DFT results

When Sr15Cu8MgIr8O48 (P1) is calculated with r²SCAN, the elastic shear modulus is 54 GPa and the modulus of elasticity is 143 GPa.
We ran r²SCAN on Y2Pt9Ge3 (C2/c) and found that its elastic shear modulus is 45 GPa and its modulus of elasticity is 125 GPa.
When Cu2MgZrSe4 (I-42m) is calculated with r2SCAN+rVV10, the elastic shear modulus is 13 GPa and the modulus of elasticity is 37 GPa.
We ran r²SCAN on Ir7Zn (Fm-3m) and found that its elastic shear modulus is 179 GPa and its modulus of elasticity is 456 GPa.